{"compound": "Ti2Au2C", "space_group": "R-3m", "system": "(11-20) surface, film 10.6 angstroms in thickness", "method": "HSE06", "calculated E_gap [eV]": 0.00}
{"compound": "ScAu8Ga2", "space_group": "P-1", "method": "r²SCAN", "remark": "doubtful: it includes the strain energy of another functional's geometry", "enthalpy of formation [eV atom⁻¹]": -0.29}
{"compound": "FrKCl2", "space_group": "R-3m", "system": "(11-20) surface, film 7.0 angstroms in thickness", "method": "PBEsol", "surface energy γ [J m-2]": 0.22}
{"compound": "LaNi4Zn2", "space_group": "I4/mmm", "system": "(100) surface, film 9.3 angstroms in thickness", "method": "WC", "average DOS within approximately ±0.2 eV of the Fermi level [states/eV per atom]": 0.735}